Computed values

DFT-PBEsol gives RuFe2Ni3 [No. 123] a lattice constant a of 2.501 Å, a lattice constant c of 10.77 Å, a density of 9.577 g/cm³, a mean distance to the nearest neighbour of 2.491 Å and a shortest distance between two atoms of 2.480 Å.
rVV10 gives Cr substituting for W in WMoS4 [P-3m1] (1 in 6) (remark: doubtful) a lattice constant a of 3.206 Å, a lattice constant c of 24.84 Å, a mean distance from the doped site to its 6 nearest neighbours of 2.360 Å and a change in volume per atom of -0.781 %.
PBE+D3(BJ) gives Sb2SSeI2 [Pmn21] a lattice constant a of 4.081 Å, a lattice constant b of 8.548 Å and a lattice constant c of 10.25 Å.
DFT-PBEsol predicts that the point defect Sn(Sb) (next to 3 Sb and 3 Te) in Ge2BiSb3Te8 [No. 1] (1 out of 6) has a lattice constant a of 4.227 Å, a lattice constant b of 7.333 Å, a lattice constant c of 13.52 Å, a mean distance from the doped site to its 6 nearest neighbours of 3.098 Å and a change in volume per atom of 0.418 %.